Compound	Case	Theory	Calculated gap between the highest occupied and lowest unoccupied levels of the thin slab before reaction, including surface states [eV]	Highest occupied level of the slab relative to the vacuum level before reaction [eV]	Vacuum-referenced lowest unoccupied eigenvalue of the slab prior to the step [eV]	Calculated HOMO–LUMO gap of the thin slab with the reaction products adsorbed, including surface states [eV]
β-Si3N4(0001) slab capped with 6.0 NH2/nm² and 6.0 NH/nm²	etch step (*N)2SnF2 + H2O(g) → (*N)SnF2(OH) + *NH (H2O breaking the Sn-N back bond; once the site has reacted with 1 HF; Sn in place of the reacting Si atom; the site also has a dative bond to *NH2), 1.50 nm² surface cell	HSE06-D3(BJ)//r²SCAN+rVV10	4.42	-5.31	-0.89	4.70